Computed values

## bare W(110) surface, ordered monolayer of the carboxylic acid C12H24O2 (R-COOH → RCOO* + ½ H2, R = undecyl), 4.04 × 10¹⁴ molecules/cm², 2 per cell
r²SCAN+rVV10 on rev-vdW-DF2 geometries results
remark: this kind of calculation missed its lab check; such changes were mostly too negative
work-function modification Δϕ due to the coating: -2.11 eV

## CaF2 (Fm-3m), B on Ca's site
HSE06 results
remark: a charge may not be stable; the host's gap may be too narrow; this method missed its lab check
triple acceptor level (3-/2-) above Ev: 9.33 eV
triple acceptor level (3-/2-) below Ec: 0.11 eV